When orthorhombic Si4CGe3 (space group No. 25) is calculated with TASK, the density of states within about 0.4 eV of the Fermi energy is 0.038 states/eV per atom.
When Mn_V in rhombohedral Sc2VAlO6 (space group No. 146) (on 1 of 4 sublattice sites) is calculated with DFT-PBEsol, the density of states within about 0.4 eV of the Fermi energy is 0.342 states/eV per atom, the spin polarization near E_F is 99.96 %, the total spin magnetic moment of the cell is 10 μ_B and the largest atomic spin magnetic moment is 3.885 μ_B.